Computed values

According to DFT (r2SCAN), an In atom (bonded to 5 O; 3.98 Å from the defect) at an O vacancy (charge +2; the missing O was bonded to 1 Ga and 2 Zn; nearest metals Zn at 1.9 Å, Zn at 2.0 Å, Ga at 2.2 Å, Zn at 3.3 Å and Ga at 3.5 Å) in amorphous InGaZnO4 of low density (5.24 g/cm³) (remark: such values missed their lab check, which had only other elements; a learned potential made the glass) has a C_Q(¹¹⁵In) of -153 MHz and a quadrupolar asymmetry parameter ηQ of 0.73.